Calculated properties

Formula & Symmetry & System & Method & Remark & Result \\
\hline
orthorhombic Rb$_2$LiBi & Cmcm & +1% biaxial strain in the (001) plane & r2SCAN & without LO-TO splitting & highest Γ-point phonon frequency 408 cm⁻¹ \\
orthorhombic ZnCd$_2$Te$_3$ & Cmc2$_1$ & - & PBEsol & - & electron effective mass 0.07 m0 \\
hexagonal WTaSi$_2$ & P$\bar{6}$m2 & - & PET-OMAD-S (machine-learned potential) & - & polycrystalline shear modulus in the Voigt-Reuss-Hill approximation 66.04 GPa; modulus of elasticity (Hill average) 178.2 GPa; stiffness matrix element C11 213.1 GPa; stiffness matrix element C12 162.8 GPa; stiffness matrix element C13 204.6 GPa; stiffness matrix element C33 315.0 GPa \\
trigonal RbCsZn$_2$P$_2$ & P$\bar{3}$m1 & - & r2SCAN+rVV10 & - & ΔH$_f$ -0.55 eV per atom \\
monoclinic Li$_3$AgBr$_3$I & Cm & - & PET-OMat-S (machine-learned potential) & without LO-TO splitting & highest Γ-point phonon frequency 320 cm⁻¹ \\
cubic Ca$_6$Ge$_2$O & Fm$\bar{3}$m & on the lattice of Ca6Sn2O & SG4 & without LO-TO splitting & highest Γ-point phonon frequency 309 cm⁻¹ \\
monoclinic NbPd$_2$ & C2/m & - & WC & - & electronic density of states near the Fermi level (within about 0.4 eV) 0.645 states/eV per atom \\
monoclinic Zn$_2$La$_2$CuAgP$_4$ & Cm & - & r2SCAN & - & ΔH$_f$ -0.87 eV per atom \\